Simulation summary

DFT (r2SCAN) predicts that an In atom (neighbours O at 2.10, 2.14, 2.18, 2.21 and 2.23 Å; H at 2.05 Å; nearest metal In at 3.21 Å; 2.05 Å from the defect) at an O vacancy holding two H (charge +2; as one H on metal and a hydroxyl; the missing O was bonded to 3 In and 1 Ga; nearest metals In at 2.2 Å, In at 2.2 Å, In at 2.3 Å, Ga at 2.4 Å and In at 3.1 Å) in amorphous multicomponent oxide with In, Ga and Zn cations in a mole ratio of 4:1:1 (remark: such values missed their lab check, which had only other elements; a learned potential made the glass) has a ¹¹⁵In nuclear quadrupole coupling constant (C_Q) of -111 MHz and an asymmetry η_Q of the quadrupole coupling tensor of 0.79. HSE06 on r2SCAN geometries predicts that an In atom (bonded to 6 O; to 5 O without the defect; 2.87 Å from the defect) at interstitial H (charge -1; as a hydroxyl; nearest metals In at 2.7 Å, In at 2.8 Å, In at 2.9 Å, Ga at 2.9 Å and Ga at 2.9 Å) in amorphous multicomponent oxide with In, Ga and Zn cations in a mole ratio of 2:1:1 (remark: such values missed their lab check, which had only other elements; a learned potential made the glass; metals trap two of the electrons, and in HSE06 such forms are almost never as stable as charge +1; includes a lasting rearrangement of the glass; the sign means little, as η is near 1) has a ¹¹⁵In nuclear quadrupole coupling constant (C_Q) of -260 MHz. LAK on r2SCAN geometries gives an In atom (bonded to 5 O; 3.35 Å from the defect) at an O vacancy holding one H (charge +1; as H on metal; the missing O was bonded to 4 In; nearest metals In at 2.1 Å, In at 2.2 Å, In at 2.3 Å, Ga at 3.3 Å and In at 3.6 Å) in amorphous In-Ga oxide (In:Ga = 1:2) (remark: such values missed their lab check, which had only other elements; a learned potential made the glass) a ¹¹⁵In nuclear quadrupole coupling constant (C_Q) of -178 MHz. LAK on r2SCAN geometries predicts that an In atom (with a share of the trapped electrons; neighbours O at 2.03, 2.04, 2.21 and 2.26 Å; nearest metal Zn at 3.10 Å; 2.18 Å from the defect) at an O vacancy (charge 0; the missing O was bonded to 4 In; nearest metals In at 1.5 Å, In at 2.1 Å, In at 2.2 Å, In at 2.6 Å and Zn at 3.7 Å) in amorphous multicomponent oxide with In, Ga and Zn cations in a mole ratio of 5:1:6 (remark: such values missed their lab check, which had only other elements; a learned potential made the glass; the sign means little, as η is near 1) has a ¹¹⁵In nuclear quadrupole coupling constant (C_Q) of -313 MHz and an asymmetry η_Q of the quadrupole coupling tensor of 1. DFT (r2SCAN) gives an In atom (bonded to 5 O; to 4 O without the defect; 2.74 Å from the defect) at interstitial H (charge -1; as a hydroxyl; nearest metals Zn at 2.3 Å, Ga at 2.3 Å, Zn at 2.6 Å, Zn at 2.7 Å and In at 2.7 Å) in amorphous multicomponent oxide with In, Ga and Zn cations in a mole ratio of 4:2:3 (remark: such values missed their lab check, which had only other elements; a learned potential made the glass; metals trap two of the electrons, and in HSE06 such forms are almost never as stable as charge +1) a ¹¹⁵In nuclear quadrupole coupling constant (C_Q) of 151 MHz and an asymmetry η_Q of the quadrupole coupling tensor of 0.25. r2SCAN with semicore states predicts that an In atom (bonded to 6 O at 2.10 to 2.30 Å) in amorphous In₂O₃ (a-In₂O₃) (quenched sample no. 3, free of defects) (remark: such values missed their lab check, which had only other elements; a learned potential made the glass) has a ¹¹⁵In nuclear quadrupole coupling constant (C_Q) of -226 MHz. HSE06 on r2SCAN geometries gives an In atom (bonded to 6 O; 3.69 Å from the defect) at interstitial H (charge +1; as a hydroxyl; nearest metals Ga at 2.4 Å, Zn at 2.6 Å, Zn at 2.8 Å, Ga at 2.8 Å and In at 3.0 Å) in amorphous multicomponent oxide with In, Ga and Zn cations in a mole ratio of 1:1:2 (remark: such values missed their lab check, which had only other elements; a learned potential made the glass) a ¹¹⁵In nuclear quadrupole coupling constant (C_Q) of 114 MHz. LAK on r2SCAN geometries predicts that an In atom (bonded to 5 O at 2.05 to 2.20 Å) (the higher in coupling of 2 such) in low-density amorphous structure of InGaZnO₄ at 5.24 grams per cubic centimetre (quenched sample no. 1, free of defects) (remark: such values missed their lab check, which had only other elements; a learned potential made the glass) has a ¹¹⁵In nuclear quadrupole coupling constant (C_Q) of 165 MHz. DFT (r2SCAN) gives an In atom (bonded to 6 O; 3.47 Å from the defect) at an O vacancy holding one H (charge +1; as H on metal; the missing O was bonded to 1 In and 3 Zn; nearest metals Zn at 1.9 Å, Zn at 2.0 Å, Zn at 2.2 Å, In at 2.4 Å and Zn at 3.0 Å) in amorphous In-Zn-O with In:Zn = 1:1 (remark: such values missed their lab check, which had only other elements; a learned potential made the glass) a ¹¹⁵In nuclear quadrupole coupling constant (C_Q) of 219 MHz and an asymmetry η_Q of the quadrupole coupling tensor of 0.81. DFT (r2SCAN) gives an In atom (bonded to 5 O; to 6 O without the defect; 2.33 Å from the defect) at an O vacancy (charge 0; the missing O was bonded to 3 In and 1 Ga; nearest metals In at 2.0 Å, In at 2.1 Å, In at 2.3 Å, Ga at 2.6 Å and In at 3.5 Å) in amorphous In-Ga-Zn oxide (In:Ga:Zn = 5:1:3) (remark: such values missed their lab check, which had only other elements; a learned potential made the glass; it may ionize in a larger cell) a ¹¹⁵In nuclear quadrupole coupling constant (C_Q) of -169 MHz and an asymmetry η_Q of the quadrupole coupling tensor of 0.58. HSE06 on r2SCAN geometries gives an In atom (bonded to 5 O at 2.08 to 2.16 Å) in amorphous multicomponent oxide with In, Ga and Zn cations in a mole ratio of 10:1:1 (quenched sample no. 3, free of defects) (remark: such values missed their lab check, which had only other elements; a learned potential made the glass) a ¹¹⁵In nuclear quadrupole coupling constant (C_Q) of 200 MHz. DFT (r2SCAN) predicts that an In atom (bonded to 6 O; 3.35 Å from the defect) at interstitial H (charge -1; as H on metal; nearest metals In at 1.8 Å, Ga at 2.1 Å, In at 2.3 Å, Ga at 3.3 Å and In at 3.4 Å) in amorphous In-Ga-O with In:Ga = 1:1 (remark: such values missed their lab check, which had only other elements; a learned potential made the glass; usually not the lowest form at this charge) has a ¹¹⁵In nuclear quadrupole coupling constant (C_Q) of -271 MHz and an asymmetry η_Q of the quadrupole coupling tensor of 0.71. LAK on r2SCAN geometries predicts that an In atom (bonded to 5 O and 1 H; to 6 O without the defect; 1.97 Å from the defect) at an O vacancy holding two H (charge +2; as one H on metal and a hydroxyl; the missing O was bonded to 1 In and 2 Ga; nearest metals Ga at 2.0 Å, In at 2.0 Å, Ga at 2.5 Å, Zn at 3.5 Å and Ga at 3.5 Å) in amorphous In-Ga-Zn oxide (In:Ga:Zn = 2:3:1) (remark: such values missed their lab check, which had only other elements; a learned potential made the glass) has a ¹¹⁵In nuclear quadrupole coupling constant (C_Q) of 207 MHz. HSE06 on r2SCAN geometries gives an In atom (with a share of the trapped electrons; neighbours O at 2.18, 2.20, 2.26 and 2.36 Å; nearest metal Zn at 2.68 Å; 3.21 Å from the defect) at interstitial H (charge -1; as a hydroxyl; nearest metals Zn at 2.5 Å, Zn at 2.5 Å, Zn at 2.7 Å, In at 2.9 Å and Zn at 3.1 Å) in amorphous In-Zn-O with In:Zn = 1:2 (remark: such values missed their lab check, which had only other elements; a learned potential made the glass; it may ionize in a larger cell; metals trap two of the electrons, and in HSE06 such forms are almost never as stable as charge +1; includes a lasting rearrangement of the glass) a ¹¹⁵In nuclear quadrupole coupling constant (C_Q) of -258 MHz and an asymmetry η_Q of the quadrupole coupling tensor of 0.27. DFT (r2SCAN) predicts that an In atom (with a share of the trapped electrons; neighbours O at 2.10, 2.17, 2.19 and 2.23 Å; nearest metal In at 2.88 Å; 3.65 Å from the defect) at interstitial H (charge -1; as a hydroxyl; nearest metals Zn at 2.3 Å, Zn at 2.3 Å, Zn at 2.4 Å, Zn at 2.5 Å and Zn at 2.7 Å) in amorphous In-Zn-O with In:Zn = 1:3 (remark: such values missed their lab check, which had only other elements; a learned potential made the glass; it may ionize in a larger cell; metals trap two of the electrons, and in HSE06 such forms are almost never as stable as charge +1; includes a lasting rearrangement of the glass) has a ¹¹⁵In nuclear quadrupole coupling constant (C_Q) of 159 MHz and an asymmetry η_Q of the quadrupole coupling tensor of 0.68. DFT (r2SCAN) gives an In atom (bonded to 5 O; 3.77 Å from the defect) at an O vacancy holding one H (charge +1; as H on metal; the missing O was bonded to 1 In and 3 Ga; nearest metals Ga at 2.0 Å, In at 2.3 Å, Ga at 2.4 Å, Ga at 2.9 Å and In at 3.6 Å) in amorphous In-Ga-O with In:Ga = 1:5 (remark: such values missed their lab check, which had only other elements; a learned potential made the glass) a ¹¹⁵In nuclear quadrupole coupling constant (C_Q) of 295 MHz and an asymmetry η_Q of the quadrupole coupling tensor of 0.39. DFT (r2SCAN) predicts that an In atom (with a share of the trapped electrons; neighbours O at 2.19, 2.22, 2.26 and 2.26 Å; nearest metal Zn at 2.78 Å; 1.53 Å from the defect) at an O vacancy (charge 0; the missing O was bonded to 3 In and 2 Zn; nearest metals In at 1.5 Å, Zn at 2.2 Å, Zn at 2.3 Å, In at 2.6 Å and In at 2.6 Å) in amorphous In-Zn-O with In:Zn = 1:5 (remark: such values missed their lab check, which had only other elements; a learned potential made the glass; the sign means little, as η is near 1) has a ¹¹⁵In nuclear quadrupole coupling constant (C_Q) of 84 MHz and an asymmetry η_Q of the quadrupole coupling tensor of 0.96. DFT (r2SCAN) predicts that an In atom (bonded to 6 O; 3.16 Å from the defect) at an O vacancy holding one H (charge +1; as H on metal; the missing O was bonded to 2 In and 1 Ga; nearest metals Ga at 1.6 Å, In at 2.2 Å, In at 2.6 Å, In at 3.2 Å and In at 3.6 Å) in amorphous multicomponent oxide with In, Ga and Zn cations in a mole ratio of 3:1:1 (remark: such values missed their lab check, which had only other elements; a learned potential made the glass) has a ¹¹⁵In nuclear quadrupole coupling constant (C_Q) of 152 MHz and an asymmetry η_Q of the quadrupole coupling tensor of 0.25. LAK on r2SCAN geometries predicts that an In atom (bonded to 6 O; 3.11 Å from the defect) at interstitial H (charge -1; as H on metal; nearest metals In at 1.8 Å, In at 2.6 Å, In at 2.7 Å, In at 3.0 Å and In at 3.1 Å) in amorphous In-Zn-O with In:Zn = 5:1 (remark: such values missed their lab check, which had only other elements; a learned potential made the glass; usually not the lowest form at this charge) has a ¹¹⁵In nuclear quadrupole coupling constant (C_Q) of 231 MHz. HSE06 on r2SCAN geometries predicts that an In atom (bonded to 5 O; 3.01 Å from the defect) at interstitial H (charge -1; as a hydroxyl; nearest metals In at 2.6 Å, In at 2.7 Å, In at 3.0 Å, In at 3.0 Å and In at 3.1 Å) in amorphous In-Ga-Zn oxide (In:Ga:Zn = 3:1:2) (remark: such values missed their lab check, which had only other elements; a learned potential made the glass; the structure isn't a minimum in HSE06; it may ionize in a larger cell; metals trap two of the electrons, and in HSE06 such forms are almost never as stable as charge +1; includes a lasting rearrangement of the glass) has a ¹¹⁵In nuclear quadrupole coupling constant (C_Q) of 188 MHz. LAK on r2SCAN geometries predicts that an In atom (bonded to 5 O; 3.69 Å from the defect) at interstitial H (charge -1; as H on metal; nearest metals Zn at 1.6 Å, Zn at 2.0 Å, Zn at 2.5 Å, Zn at 2.7 Å and Zn at 3.1 Å) in amorphous multicomponent oxide with In, Ga and Zn cations in a mole ratio of 1:1:4 (remark: such values missed their lab check, which had only other elements; a learned potential made the glass; usually not the lowest form at this charge) has a ¹¹⁵In nuclear quadrupole coupling constant (C_Q) of -207 MHz.